{"formula": "dimolybdenum carbide (Mo2C)", "sg": "I4/mcm", "xc": "r²SCAN", "average DOS within approximately ±0.2 eV of the Fermi level [states/eV per atom]": 0.605}
{"formula": "BaCu2Bi4", "sg": "Cmmm", "case": "+1.6% (010) biaxial strain", "xc": "vdW-DF", "average DOS within approximately ±0.2 eV of the Fermi level [states/eV per atom]": 0.501}